First-principles data

| compound | system | functional | remark | result |
|---|---|---|---|---|
| Pt(110) slab, initially bare, with Cl surface coverage of 4.6 atoms per square nanometre | 0.87 nm² supercell | r2SCAN+rVV10 | its electronic state is in doubt; r2SCAN+rVV10's magnetism here may be an artefact; this method missed its lab check on level shifts | work function (WF) 5.83 eV; work-function difference, modified minus unmodified surface 0.49 eV |
| an adlayer of SiH on Rh(111) | 1.01 nm² cell | rev-vdW-DF2 | lies above a mixture of thinner and denser layers in rev-vdW-DF2 | electron work function at a surface coverage of 13.9 nm⁻² 4.30 eV; q_Bader per adsorbate (average, 13.9 nm⁻²) 0.54 e |